Computed values

Q: What does ωB97M-V/SMD//B3LYP-D4 with no outer waters give for [Pb(NH3)(OH)(H2O)2]⁺ dissolved in water (distorted seesaw, singlet)?
A: The WBI of the Pb–N bond to ammonia is 0.39, the Wiberg index for the lead–hydroxide bond is 0.59 and the Pb–OH2 Wiberg bond index is 0.18.